{"formula": "a-Al2O3 (7.2 F/nm²)", "case": "surface Al atom (bonded to 4 O and F, and to N of the adsorbate; 1.7 Å below the adsorbate-free surface's top heavy atom) beside intact adsorbed aniline, adsorption density 0.90 nm⁻²", "xc": "HSE06 ΔSCF on r2SCAN+rVV10 geometries", "remark": "its lab check passed, but had no case like this; one small patch, and a learned potential made the glass; the surface is metastable, as it has a lower form; its calibration, in a metal, may not carry over; a bond of the surface opens", "Al 2p3/2 XPS binding energy referred to the vacuum level of the surface before adsorption and calibrated to a single measured peak [eV]": 81.51}
{"formula": "clean (110) surface of RuAl", "case": "surface Al atom (bonded to 6 Ru and 2 Al, and to 2 F of the adsorbate; 0.2 Å above the adsorbate-free surface's top heavy atom) beside reacted SF6 (split into F3S (on Ru), 2 × F (on Al and Ru) and F (on Al)), adsorption density 1.00 nm⁻²", "xc": "PBEsol ΔSCF on r2SCAN+rVV10 geometries", "remark": "its lab check passed, but had no case like this; its calibration, in a metal, may not carry over; other products may be lower", "Al 2p3/2 XPS peak position on a Fermi-referenced binding-energy scale calibrated with one measured line [eV]": 72.98}
{"formula": "AlN(0001), with OH on three in four of the top Al atoms and H2O on the rest", "case": "surface Al atom (bonded to O and 3 N; 1.8 Å below the surface's top heavy atom; one of 12 alike)", "xc": "HSE06 ΔSCF on r2SCAN+rVV10 geometries", "remark": "its lab check passed, but had no case like this; the slab has an unscreened polarization field; the surface is metastable, as it has a lower form; its calibration, in a metal, may not carry over", "EB(Al 2p3/2) (E_vac = 0, calibrated to one experimental line) [eV]": 78.28}